1. adsorbate-free Cu (111) facet, O atom (bonded to S) of intact adsorbed MeSO3H, areal coverage of 1.14 per square nanometer: r²SCAN ΔSCF on r²SCAN+rVV10 geometries (remark: not checked against measurements) core-level O 1s binding-energy shift (relative to O bonded to S in gaseous MeSO3H, 1.43 Å from its heavy neighbour, after adding the adsorbate-free surface's work function) -1.36 eV, initial-state part of the O 1s shift (relative to O bonded to S in gaseous MeSO3H, 1.43 Å from its heavy neighbour, after adding the adsorbate-free surface's work function) 0.49 eV, final-state (screening) part of the O 1s shift (relative to O bonded to S in gaseous MeSO3H, 1.43 Å from its heavy neighbour, after adding the adsorbate-free surface's work function) -1.85 eV
2. amorphous In-Ga oxide (In:Ga = 3:1), O atom (of a hydroxyl; neighbours In at 2.18 Å (which has 6 O), In at 2.20 Å (5 O), In at 2.33 Å (6 O); H at 0.971 Å; 0.97 Å from the defect) at interstitial H (charge +1; as a hydroxyl; nearest metals In at 2.7 Å, In at 2.7 Å, In at 2.8 Å, Ga at 3.1 Å and In at 3.5 Å): LAK ΔSCF on r²SCAN geometries (remark: a learned potential made the glass; without the cell's charged background, about 0.2 eV higher per unit of positive charge) O 1s chemical shift in binding energy, referenced to the average of all O sites in the defect-free film 2.18 eV
3. amorphous-Al2O3/β-Ga2O3(-201) stack, O atom (bonded to 1 H at 1.03 Å and 3 Ga at 1.92 to 2.17 Å; bonded to the added H; 5.6 Å into the β-Ga2O3 from the interface) at an O vacancy with added 2 H (charge +4; 2.5 Å into the β-Ga2O3 from the interface) in a stack: HSE06 ΔSCF (remark: atoms' shifts narrowly missed their lab check; one small model of the interface; the glass has partly ordered; includes a wider rearrangement of the stack; atoms move off their sites; the passivant doesn't stay bonded at the defect) O 1s chemical shift relative to the same atom in the absence of the defect 2.61 eV
4. sapphire (Al2O3), Ga incorporated on the Al sublattice adjacent to Zr incorporated on the Al sublattice (Ga_{Al}–Zr_{Al}), charge +1, atom: O with 2 Al at 1.87 to 1.88 Å, 1 Ga at 2.10 Å and 1 Zr at 2.14 Å, 2.1 Å from the defect: PBEsol ΔSCF on r²SCAN geometries (remark: such values missed their lab check) O 1s core-level shift (CLS) referenced to the ideal bulk crystal 0.25 eV
5. m-HfO2, Mg incorporated on the Hf sublattice adjacent to Nb incorporated on the Hf sublattice (Mg_{Hf}–Nb_{Hf}), charge -1, atom: O with 1 Nb at 1.87 Å, 1 Hf at 2.08 Å and 1 Mg at 2.27 Å, 1.9 Å from the defect: HSE06 ΔSCF on r²SCAN geometries (remark: such values missed their lab check) O 1s binding energy shift with respect to the corresponding site in the pristine bulk -0.08 eV, O 1s BE shift referenced to the mean over O sites in the pristine host -0.34 eV
6. amorphous InGaZnO_x (In/Ga/Zn molar ratio 2/1/3), O atom (of a hydroxyl; neighbours Zn at 2.10 Å (which has 4 O), In at 2.24 Å (6 O), In at 2.30 Å (6 O); H at 0.984 Å; 0.98 Å from the defect) at interstitial H (charge +1; as a hydroxyl; nearest metals Zn at 2.4 Å, Zn at 2.4 Å, In at 2.5 Å, In at 2.6 Å and In at 2.7 Å): HSE06 ΔSCF on r²SCAN geometries (remark: a learned potential made the glass; without the cell's charged background, about 0.2 eV higher per unit of positive charge) O 1s chemical shift in binding energy, referenced to the average of all O sites in the defect-free film 1.44 eV
7. hydroxylated h-La2O3(0001) with 10.0 OH nm⁻², surface O atom (bonded to 2 La, and to Zr of the adsorbate; 0.1 Å below the adsorbate-free surface's top heavy atom) beside the adsorbed product of the step O-H* + O-Zr(C5H5)(NMe2)2* → (O)2Zr(C5H5)(NMe2)* + HNMe2 (earlier: ZrCp(NMe2)3 binds at O-H and loses NMe2 as HNMe2), areal coverage of 0.83 per square nanometer: r²SCAN ΔSCF on r²SCAN+rVV10 geometries (remark: its lab check passed, but had no case like this; one of several forms of this termination; the surface is metastable, as it has a lower form; the substrate's O line converged slowly; the product may have lower forms; a little less sure, as it converged slowly) O 1s chemical shift referenced to the substrate's own O 1s line 0.36 eV, screening component of the substrate-referenced oxygen 1s binding-energy shift 0.20 eV
8. HfO2-on-SiO2 dielectric stack on the (001) surface of silicon, O atom (bonded to 2 Si at 1.60 Å with an angle of 152°; 2.6 Å from the defect's centre; 2.9 Å into the amorphous SiO2 from the SiO2/HfO2 interface nearest the channel's upper face) at interstitial O (charge 0; 1.1 Å into the amorphous SiO2 from the Si/SiO2 interface at the channel's upper face) in a stack: PBEsol ΔSCF on HSE06 geometries (remark: atoms' shifts narrowly missed their lab check; one small model of the interface; atoms move off their sites) O 1s chemical shift relative to the same atom in the absence of the defect -0.02 eV, O 1s binding-energy shift excluding final-state screening, vs. the same atom with no defect -0.04 eV, O 1s ΔBE, final-state part (with defect minus without, same atom) 0.02 eV